DFT results

tetragonal SrTiN₂(001) with a cubic Mg₃NF₃(100) overlayer by r2SCAN+rVV10 → work of separation 1.05 J/m², shortest distance across 2.27 Å, interface dipole 0.67 eV
junction between Al₀.₂₅Ga₀.₇₅N and In₀.₀₆₂₅Ga₀.₉₃₇₅N, strained to Al₀.₇₅Ga₀.₂₅N (0001) by HSE06 + spin-orbit coupling → electron barrier from the first layer into the second -0.517 eV, calculated first layer's gap 3.836 eV, calculated second layer's gap 3.001 eV
a-Ta₂O₅/InGaP₂ by r2SCAN with hybrid band edges (remark: a learned potential made the glass; this method failed its lab check) → electron barrier 1.179 eV, hole barrier 2.759 eV
P-AuBr(001) with a cubic germanium(100) overlayer by r2SCAN+rVV10 → work of separation 0.34 J/m², shortest distance across 3.04 Å, interface dipole 0.48 eV
a-BeSrO₂/4H-SiC by dielectric-dependent PBE0 (remark: a learned potential made the glass) → calculated insulator gap 5.643 eV
largely disordered lanthanum on top of a-ZrO₂, with 4.5 O/nm² at the interface by r²SCAN (remark: a learned potential made the glass) → work function of the parted electrode 2.756 eV
gallium arsenide (100) contacted by Nb₄N₅ by r²SCAN → interface energy 1.58 J/m²
junction between β-Al₀.₂₅Ga₁.₇₅O₃ and β-AlIn₀.₂₅Ga₀.₇₅O₃, strained to β-Ga₂O₃ (001) by a dielectric-dependent hybrid + spin-orbit coupling → electron barrier from the first layer into the second 0.362 eV, calculated first layer's gap 5.231 eV, calculated second layer's gap 5.706 eV
tetragonal cadmium germanium arsenide (110)/monoclinic lanthanum disilicate (001) heterostructure by r2SCAN+rVV10 with HSE06 band edges → valence offset (film less substrate) 3.33 eV, conduction offset (film less substrate) -3.17 eV
a-Si₀.₉Nb₀.₁O₂.₀₅/4H-SiC by r2SCAN with hybrid band edges (remark: a learned potential made the glass) → hole barrier 3.69 eV
hexagonal boron nitride (0001) with a tetragonal copper aluminum disulfide (101) overlayer by r2SCAN+rVV10 → work of separation 0.25 J/m², shortest distance across 3.16 Å, interface dipole 0.25 eV
β-Al0.25In0.25Ga1.5O3/β-Al0.5Ga1.5O3 on β-Al0.25In0.25Ga1.5O3(010) by a dielectric-dependent hybrid + spin-orbit coupling (remark: this method failed a lab check: barrier for holes) → hole barrier from the first layer into the second -0.078 eV
a-SrTiO₃/4H-SiC by dielectric-dependent PBE0 (remark: a learned potential made the glass) → calculated insulator gap 5.747 eV
copper aluminum oxide (011̄2) (delafossite type) with a copper(001) overlayer by r2SCAN+rVV10 (remark: this method failed a lab check: a work of adhesion's change between two substrates) → work of separation 1.32 J/m², work of adhesion (at most twice the metal's surface energy) 1.32 J/m², contact angle 110 degrees
a-La₀.₉Si₀.₁O₁.₅₅/Si₃Ge by dielectric-dependent PBE0 (remark: a learned potential made the glass; this method failed its lab check) → calculated insulator gap 5.441 eV
interstitial fluorine impurity at the interface between Ti(0001) and 4H-SiC(0001), impurity sheet density 3.05×10¹⁴ cm⁻² by HSE06 (remark: the cell has a built-in field; a lone dopant may differ; an idealized interface; the same calculation in r2SCAN failed its lab check on Si and Ge) → electron barrier 1.06 eV, hole barrier 2.08 eV
amorphous SiO₂/predominantly crystalline HfO₂ with an oxide layer of 75% lutetium and 25% rubidium by r²SCAN (remark: a learned potential made the glass) → threshold shift -0.663 V, added thickness 2.591 Å, energy per cation from its crystalline oxide -0.439 eV
β-Ga₂O₃(001) contacted by ScGa by r2SCAN with HSE06 band edges (remark: this method failed its lab check) → electron barrier -0.09 eV, hole barrier 4.28 eV
anosovite-type tantalum(V) nitride (023) with a face-centered cubic platinum(100) overlayer by r2SCAN+rVV10 → shortest distance across 2.00 Å, interface dipole 0.55 eV
largely disordered Ca3Hf on amorphous ZrO2 with 4.5 O/nm² between them by r²SCAN (remark: a learned potential made the glass) → work function of the parted electrode 2.956 eV
rutile-type iridium oxide (110)/spinel zinc rhodium oxide (100) Schottky contact by r2SCAN+rVV10 with HSE06 band edges (remark: this method failed a lab check: a barrier's change between two metals on one substrate) → electron barrier 1.72 eV, hole barrier 1.21 eV
P2/c MgWO4(010) on P-31m CaSb2O6(11-20) by r2SCAN+rVV10 with HSE06 band edges → valence offset (film less substrate) 0.47 eV, conduction offset (film less substrate) 0.48 eV
aluminum nitride (101̄0) contacted by titanium monosilicide by r²SCAN → interface energy 1.96 J/m²
a-P₀.₈La₀.₂O₂.₃/4H-SiC by r²SCAN (remark: a learned potential made the glass) → insulator density 2.716 g/cm³, insulator's optical permittivity 2.275